Computed values

* Se2S [P2/c]: r2SCAN+rVV10 shear modulus of elasticity 9 GPa, Young's modulus 24 GPa